Compound  Functional  Remark  Result
ErZn$_{12}$/Si(110) Schottky contact  r2SCAN with HSE06 band edges  this method failed its lab check; 4f levels left out  electron barrier 0.61 eV; hole barrier 0.51 eV
Ti$_{2}$GaN(0001) on a CsCl(110) substrate  r2SCAN+rVV10 with HSE06 band edges  this method failed a lab check: a barrier's change between two metals on one substrate  electron barrier 1.60 eV; hole barrier 4.99 eV
Cu$_{6}$Sn$_{5}$(001) on HgCdTe$_{2}$(100) [zincblende (110)]  r2SCAN+rVV10  -  shortest distance across 2.51 Å; interface dipole -0.16 eV
BeSe(110) deposited on CuGaS$_{2}$(110)  r2SCAN+rVV10 with HSE06 band edges  -  valence offset (film less substrate) -0.47 eV
Hg0.0625Zn0.9375Se/Zn0.375Cd0.625S on GaAs(001)  HSE06 with spin–orbit coupling  -  electron barrier from the first layer into the second -0.330 eV; hole barrier from the first layer into the second 0.687 eV; calculated first layer's gap 2.073 eV; calculated second layer's gap 2.430 eV
ZrTe(11-20) on Bi$_{4}$O$_{7}$(010)  r2SCAN+rVV10  -  shortest distance across 1.83 Å; interface dipole 0.70 eV
P42/mnm IrO2(101) on I-42d MgGeAs2(101)  r2SCAN+rVV10  -  shortest distance across 1.86 Å; interface dipole 1.27 eV
Immm RbO(011) on P63/mmc MgMoN2(0001)  r2SCAN+rVV10 with HSE06 band edges  -  valence offset (film less substrate) -2.79 eV; conduction offset (film less substrate) -0.57 eV
Ho(10-11) on CaIr$_{2}$P$_{2}$(10-10)  r2SCAN+rVV10  this method failed a lab check: work of separation  work of separation 2.95 J/m²
amorphous SiO2/largely crystalline HfO2 with an oxide layer of 50% Sr and 50% Zr  r2SCAN with HSE06's opening  a learned potential made the glass  calculated slab gap 4.839 eV
a-Si$_{0.7}$Ti$_{0.3}$O$_{2}$ on an InP substrate  r²SCAN  a learned potential made the glass; this method failed its lab check  insulator density 2.359 g/cm³; insulator's optical permittivity 2.533
interface between Cu(111) and SiC(10−10) (4H type)  r2SCAN+rVV10  -  spacing 1.56 Å
interface between AgMg(110) and rock salt-structured KCl(001)  r2SCAN+rVV10 with HSE06 band edges  -  electron barrier 2.15 eV
NbRh/CdZnTe$_{2}$(110) Schottky contact  r²SCAN  -  interface energy 0.89 J/m²
Mo$_{3}$Si/N-terminated diamond(100) Schottky contact  r²SCAN  -  interface energy 3.26 J/m²
film of SrNb2O6(010) on Cu2ZnGeS4(110)  r2SCAN+rVV10  -  work of separation 0.45 J/m²; shortest distance across 1.97 Å; interface dipole -0.69 eV
interface between crystalline Mo$_{3}$TaN$_{4}$ and a-ZrO$_{2}$, with 4.5 O/nm² at the interface  r2SCAN with HSE06 band edges  a learned potential made the glass; doubtful  hole barrier 3.246 eV
Ag$_{2}$ZnSnS$_{4}$(001) deposited on hexagonal GaN(11-20)  r2SCAN+rVV10 with HSE06 band edges  -  valence offset (film less substrate) 0.26 eV; conduction offset (film less substrate) -1.62 eV
interface between crystalline Re$_{3}$Ru and a-Al$_{2}$O$_{3}$, with 4.5 O/nm² at the interface  r²SCAN  a learned potential made the glass; this method failed its lab check  effective work function 5.099 eV
MgO(100) on SiC(110) (F-43m)  r2SCAN+rVV10  -  work of separation 1.85 J/m²; shortest distance across 1.74 Å; interface dipole -2.40 eV
crystalline Ru3Ag on amorphous ZrO2  r²SCAN  a learned potential made the glass; this method failed its lab check  effective work function 4.531 eV
P-3m1 BaMg2Sb2(10-11) on I4/mmm Ca4P2O(110)  r2SCAN+rVV10  -  work of separation 0.81 J/m²; shortest distance across 2.02 Å; interface dipole 1.77 eV
VH$_{2}$/α-Ga$_{2}$O$_{3}$(11-20) Schottky contact  r²SCAN  -  interface energy -1.70 J/m²
AlAs(110) on ZnSe(110)  r2SCAN+rVV10  -  work of separation 1.53 J/m²; shortest distance across 2.40 Å; interface dipole 0.11 eV